We ran r²SCAN+U on CdVO3 (Pnma) and found that its band-gap shift per unit pressure is -13.0 meV/GPa, its theoretical slope of E$_g$ versus the natural logarithm of volume is 1.15 eV, its theoretical slope of the minimum direct gap vs. ln(V/V$_0$) is -0.29 eV, its normalized volume derivative of the magnetic moment, (V/M)(dM/dV) is 0.14 and its hydrostatic bulk modulus is 88.8 GPa. When tetragonal CsLiHgSe$_2$ (I$\bar{4}$m2) is calculated with r²SCAN+rVV10, the energy above the convex hull is 0.0 meV atom⁻¹, the atomisation energy per atom is 2.77 eV/atom, the crystallographic density D$_x$ is 5.93 g/cm^3 and the DFT+SOC formation energy is -1.071 eV/atom. When U2SeS (R-3m) is calculated with r2SCAN meta-GGA, the normalized first moment of the occupied S 3p projected density of states about E$_F$ is -5.09 eV. When orthorhombic HfP$_2$S$_7$ (Fddd) is calculated with r²SCAN+rVV10, the P–S nearest-neighbor distance is 2.01 Å and the Hf–S nearest-neighbor distance is 2.61 Å. When rhombohedral Cs$_2$Cu$_3$IrF$_{12}$ (R$\bar{3}$m) is calculated with r²SCAN shifted to the HSE06 gap, the static index of refraction (electronic only) is 1.64, the high-frequency dielectric constant is 2.68, the refractive index at a wavelength of 589 nm is 1.76, the static electronic birefringence is 0.060, the optical birefringence at 589 nm is 0.195 and the direct absorption onset at α = 1 μm⁻¹ is 2.20 eV. When rhombohedral BaZn(SeO$_4$)$_2$ (R$\bar{3}$) is calculated with r²SCAN shifted to the HSE06 gap, the direct absorption onset at α = 1 μm⁻¹ is 5.99 eV, the theoretical optical absorption onset relative to E$_g$ is 0.62 eV, the direct absorption onset at α = 10 μm⁻¹ is 6.40 eV, the direct optical absorption coefficient α at λ = 589 nm is 0.00 per μm and the η$_{max}$ of an ideal 0.5 μm thick solar cell (direct transitions only) is 0.0 %. We ran HSE06 hybrid DFT on trigonal RbDyCdBr$_6$ (P$\bar{3}$1c) (remark: 4f levels left out) and found that its theoretical band-gap energy is 4.67 eV. We ran r2SCAN meta-GGA on monoclinic Sr$_2$Ag$_2$In (C2/m) and found that its bare Drude plasma energy is 3.06 eV, its minimum principal-axis bare plasma energy ħω_p,min is 2.36 eV, its lowest-energy plasmon is 8.75 eV, its plasmonic FOM (−Re ε/Im ε) at 633 nm is 0.73, its α$_s$ (opaque sample) is 35 % and its visible transmittance T$_{vis}$ at a film thickness of 10 nm is 38 %. When RhPt3B2 (C2/m) is calculated with r2SCAN meta-GGA, the zz component of the Rh electric-field-gradient tensor in its principal axis system is -9.17 ×10²¹ V/m² and the asymmetry parameter η of the Rh EFG tensor is 0.24. We ran r2SCAN meta-GGA on orthorhombic BaMgAuAl$_2$ (Imm2) and found that its E$_{form}$ is -0.45 eV/atom. We ran r2SCAN meta-GGA on trigonal RbBi(SeO$_4$)$_2$ (P$\bar{3}$) and found that its rigidity modulus is 10.8 GPa, its modulus of elasticity is 26.3 GPa, its Poisson's ratio is 0.22, its crystallographic density D$_x$ is 4.50 g/cm^3, its hydrostatic bulk modulus is 15.1 GPa and its A$_U$ is 0.76. We ran r2SCAN meta-GGA on hexagonal Y$_2$Ag$_2$GeSi (P$\bar{6}$m2) and found that its free-carrier plasma frequency is 2.64 eV, its root-mean-square Fermi velocity is 4.93 ×10⁵ m/s, its λ × ρ$_0$ is 39.7 ×10⁻¹⁶ Ω m², its min. plasma freq. is 1.59 eV, its maximum plasma frequency is 3.03 eV and its resistivity–mean free path product along the best axis is 30.2 ×10⁻¹⁶ Ω m². When triclinic Li$_6$Be$_3$(BO$_3$)$_4$ (P$\bar{1}$) is calculated with r²SCAN shifted to the HSE06 gap, the refractive index at 589 nm for light polarized at 37° to b is 1.56, the index of refraction along a at a wavelength of 589 nm is 1.61 and the 589 nm refractive index for polarization 18° off the c-axis is 1.62. We ran r2SCAN meta-GGA on orthorhombic YPtGa$_2$ (Cmcm) and found that its interband ε$_2$ averaged over 800–2500 nm is 22. When K2LiScCl6 (P21/c) is calculated with r²SCAN+rVV10, the valence-band separation E$_{v1}$ − E$_{v2}$ is 0.00 eV. We ran r2SCAN meta-GGA on Cu2CoGeSe4 (I-4) and found that its abs(C$_Q$) for Ge is 0.973 MHz, its highest NQR transition frequency for Ge is 0.162 MHz, its zz component of the Se electric-field-gradient tensor in its principal axis system is 28.1 ×10²¹ V/m² and its asymmetry parameter η of the Se EFG tensor is 0.06.